Calculated properties

In₅NP₂As₂ (space group Cm)
functional: HISS
calculated bandgap: 0.5 eV